{"formula": "tetragonal ZrO₂", "case": "Taᵢ, under the most favourable growth conditions for the dopant, Δμ_Ta = 0 eV relative to the elemental phase", "xc": "r²SCAN with HSE06 band edges", "remark": "a lower state may be missing; an unsure finite-size correction; not checked against measurements", "formation energy with Fermi level at valence band top (charge +4) [eV]": -10.79}
{"formula": "W(110) (clean surface)", "case": "reaction Mo(NtBu)2(NMe2)2 → Mo(NtBu)2(NMe2)* + NMe2* (Mo(NtBu)2(NMe2)2 = bis(tert-butylimido)bis(dimethylamido)molybdenum) at a full inhibitor layer of 3-hexyne (bound by hexyne → C6H9* + ½ H2; 3.4 per nm²), less one molecule per cell,, 1.48 nm² surface unit cell", "xc": "r²SCAN+rVV10", "remark": "not checked against measurements; a higher saddle may lie on the way; the inhibitors move aside, over an unknown barrier", "transition-state energy (relative to the separated reactants) [eV]": 3.14, "activation barrier (from the adsorbed state) [eV]": 4.08, "shift of the transition-state energy by the inhibitor (inhibited less uninhibited surface, each at its best site) [eV]": 8.58}
{"formula": "amorphous phase of In-Ga-Zn-O with 1:1:2 cation stoichiometry", "case": "Zn atom (bonded to 3 O at 1.89 to 1.95 Å), quenched structure 4, no defects", "xc": "LAK on r²SCAN geometries", "remark": "such values missed their lab check; a learned potential made the glass", "quadrupole coupling C_Q of ⁶⁷Zn [MHz]": 51.4}
{"formula": "Ga dangling bond (backed by three N) with added OH near the interface of SiO2 on the polar faces of GaN", "case": "0.7 Å deep in GaN, interface 1, Ga-face (0001) GaN/SiO₂", "xc": "r²SCAN", "remark": "one site in one model; a lower structure may be missing; the passivant also bonds to other atoms; the defect moves or rebonds away from this site; the same calculation in HSE06 missed its lab check", "transition level above valence band of GaN (+2/0) [eV]": 1.48}
{"formula": "W in place of Zr at the 180° domain wall on (010) in polar orthorhombic (Pca21) ZrO2", "case": "with the tetragonal pattern reversed and the polar layers in register, which is locally Pbca, charge +2, defect at (0, 0, 0) of the non-polar parent's cell, one defect per 54 Å² of wall, wall moving with oxygen crossing the cation plane", "xc": "PBEsol on r²SCAN+rVV10 geometries", "remark": "not checked against measurements", "barrier for the same area of wall without the defect [eV]": 0.650}
{"formula": "gas-phase dissociation SnCl4(NMe3)⁻ → SnCl4⁻ + NMe3", "xc": "ωB97M-V//ωB97X-D3(BJ)", "remark": "not checked against measurements", "dissociation energy at 0 K [eV]": 0.47}
{"formula": "pair of neutral As and Ba atoms in vacuum", "case": "interaction energy as a fraction of the bare internuclear repulsion, lowest state identified", "xc": "scalar-relativistic r²SCAN", "remark": "not checked against measurements", "screening function (0.3 Å apart)": 0.121, "screening function (0.35 Å apart)": 0.0957, "screening function (0.4 Å apart)": 0.0757, "screening function (0.45 Å apart)": 0.0599, "screening function (0.5 Å apart)": 0.0485, "screening function (0.6 Å apart)": 0.0332}
{"formula": "Y in place of Al at the 180° domain wall on (11-20) in wurtzite AlN", "case": "the armchair inversion boundary, charge 0, one defect per 107 Å² of wall, wall moving held flat", "xc": "r²SCAN+rVV10", "remark": "not checked against measurements", "barrier for the wall to step through the defect (easier direction) [eV]": 1.841, "barrier for the wall to step through the defect (harder direction) [eV]": 1.841, "highest overall climb for the wall to pass the defect (easier direction) [eV]": 2.156, "highest overall climb for the wall to pass the defect (harder direction) [eV]": 2.156, "barrier for the same area of wall without the defect [eV]": 2.042}
{"formula": "bare C54-TiSi2(001)", "case": "Cl atom (in Cl2Si2; bonded to Si; one of 2 alike) of reacted Si2Cl6 (split into Cl2Si2 (on Si and Ti), 3 × Cl (on Ti) and Cl (on Si and Ti)), coverage 0.64 per nm²", "xc": "r²SCAN+rVV10", "remark": "the thin slab distorts; the surface is metastable, as it has a lower form; other products may be lower", "bond length Cl-Si [Å]": 2.06, "height above the adsorbate-free surface's top heavy atom [Å]": 3.6}
{"formula": "Pca2₁ Hf₀.₅Zr₀.₅O₂ with 6.25% Ti on the cation sites", "case": "(111) film, εxx = εyy = -2%, single SQS cell (Hf₁₅Zr₁₅Ti₂O₆₄)", "xc": "r²SCAN", "remark": "not checked against measurements", "mean static permittivity (at fixed strain)": 24.1, "static permittivity normal to the film (at fixed strain)": 25.7, "mean optical permittivity": 5.01, "static permittivity along the long axis a (at fixed strain)": 21.0, "static permittivity along b (at fixed strain)": 25.9, "static permittivity along the polar axis c (at fixed strain)": 25.4}
{"formula": "AlH₃(N(CH₃)₃) on RhAl(110), mixed Al/Rh termination", "xc": "r²SCAN+rVV10//rev-vdW-DF2", "remark": "the same calculation in rev-vdW-DF2 missed its lab check on binding energies", "harmonic free energy of adsorption at 10 Pa (200 °C) [eV]": -2.32, "harmonic free energy of adsorption at 10 Pa (300 °C) [eV]": -2.06, "harmonic free energy of adsorption at 10 Pa (400 °C) [eV]": -1.80}
{"formula": "*CCH₂CHC → *CCHCHC + *H over Ru(0001)", "xc": "harmonic transition-state theory on RPBE//rev-vdW-DF2", "log10 of the forward rate constant in s⁻¹ (200 °C)": 9.1, "log10 of the forward rate constant in s⁻¹ (300 °C)": 9.8, "log10 of the forward rate constant in s⁻¹ (400 °C)": 10.3, "log10 of the backward rate constant in s⁻¹ (300 °C, per site at unit coverages)": 6.1}